DFT results

compound; space group; system; theory; shear modulus μ [GPa]; Young modulus [GPa]
cobalt(III) oxyhydroxide; Cmc21; ISPIN = 1; r2SCAN+U; 71.7; 179
ScIr3Al2; P-3m1; -; DFT-r2SCAN; 120.3; 306